First-principles data

Pb2ThSi2O8 [C2/m]
functional: r2SCAN+rVV10
volume: 13.7 Å³ per atom

Hg3Ca5O4Br8 [Pm]
functional: r2SCAN+rVV10
energy of formation: -1.90 eV per atom